Simulation summary

Q: What does RPBE give for F replacing S neighboring interstitial H in 2H-MoS₂ (P6₃/mmc) (2H phase, experimental lattice parameters, -1 charge state, Cs symmetry)?
A: The interatomic distance d_H–Mo from the defect H, averaged over 2 adjacent Mo atoms is 1.854 angstrom and the F-H bond distance at the defect site is 1.858 angstrom.